Simulation summary

At the MVS level, the (100) surface of LaPt2B2C (I4/mmm) (5.8 Å film) shows a calculated bandgap energy of 0.0 eV. In experiments on bulk LaPt2B2C (LuNi2B2C type, I4/mmm), the band gap is 0 eV (a metal, no gap).
According to rMS-RPBEl, PuNTe (P4/nmm) has an electronic DOS in a window of about ±0.4 eV centered on the Fermi energy of 1.685 states/eV per atom, a spin polarization near E$_{F}$ of 71.97 % and a largest on-site spin moment of 4.150 μ_B.
According to r2SCAN+rVV10, an isolated sheet of InSiTe$_{3}$ has a calculated widest DOS gap near the Fermi level E$_{F}$ of 1.129 eV and a calculated E$_{gap}$ (HOMO-LUMO) of 1.129 eV.
At the HISS level, a slab cut parallel to the (100) plane of TaGa$_{2}$Al (about 11 Å thick ({110} on the underlying tetragonal axes), with In for the outermost Al) shows an electronic DOS in a window of about ±0.2 eV centered on the Fermi energy of 0.292 states/eV per atom.